| crystal | space group | method | density ρ [g cm⁻³] | ΔE vs. competing phases [meV per atom] | cohesion energy [eV per atom] |
|---|---|---|---|---|---|
| Ba3ZrO5 | C2, No. 5 | r2SCAN | 5.95 | 8 | 6.12 |